Simulation summary

With HISS, we obtain for interstitial O in a non-crystalline In-Ga-Zn mixed oxide (In:Ga:Zn = 2:3:1 by moles of metal) (site relaxing to an O–O peroxide dimer in the 0 charge state, with neighbors Ga at 1.94 Å and In at 2.12 Å on one end, Ga at 2.00 Å and In at 2.61 Å on the other) (remark: a learned potential made the glass; not checked against measurements, and a related check on crystals missed; a single hole may be bound too weakly; one site in one model; includes a lasting rearrangement of the glass) an effective electron correlation energy (U) of -0.85 eV.